Simulation summary

[hybrid DFT (HSE06)] rhombohedral NaZrSe2 (space group R-3m, no. 166): V/N = 22 Å³ per atom
[DFT (r2SCAN)] monoclinic LuPS (space group P21/m, no. 11): density = 7.03 g/cm^3, E_compound − E_competing phases = -7 meV per atom, E_coh = 5.25 eV/atom, total density of states (TDOS) at E_F = 0.01 per eV per atom